Calculated properties

We ran DFT-PBEsol on the V$_\text{Al}^{0}$ defect in trigonal Y$_3$Al$_2$InN$_6$ in P31m (cell size N$_{atoms}$ = 36) and found that its total magnetization of the cell is 3 μB and its maximum spin magnetic moment on a single atom is 0.415 μB. We ran HSEsol on Si substituting for Ga (next to 1 As and 3 P) in InGa2PAs2 in P3m1 (25% Si) (remark: doubtful) and found that its total magnetization of the cell is 0.375 μB and its maximum spin magnetic moment on a single atom is 0.092 μB. When the Cl$_\text{S}$ defect (site 3 of 3) in monoclinic KLaSiS$_4$ in P2$_1$/m (with 12.5% chlorine) is calculated with SCAN, the total magnetization of the cell is 1 μB and the maximum spin magnetic moment on a single atom is 0.191 μB. When the V$_\text{Ga}^{0}$ defect in rhombohedral ZnGaPS in R3m (cell size N$_{atoms}$ = 28) is calculated with DFT-PBEsol (remark: doubtful), the total magnetization of the cell is 0.260 μB and the maximum spin magnetic moment on a single atom is 0.030 μB.